compound  symmetry  system  theory  remark  result
NbHfO₄  P4̄m2  biaxially strained by +1% in the (001) plane  PET-MAD-S 1.6 (machine-learned potential)  -  E(ε) − E(0) 3.897 meV per atom; average in-plane stress (σ_xx + σ_yy)/2 (tensile > 0) 5.739 GPa
TiSO₅  Pnma  -1% uniaxial strain parallel to [010]  DFT (PBEsol)  -  E(ε) − E(0) 0.665 meV per atom; tension-positive uniaxial stress -1.310 GPa
Al₃Cu₄Ag₃  P3m1  +4.5% (0001) biaxial strain, out-of-plane dimension fixed  r2SCAN meta-GGA  doubtful  E(ε) − E(0) 40.94 meV per atom
Ag₂NiPd  Pmmm  biaxially strained by +0.8% in the (010) plane  EAM (force field)  -  E(ε) − E(0) 0.646 meV per atom; average in-plane stress (σ_xx + σ_yy)/2 (tensile > 0) 0.830 GPa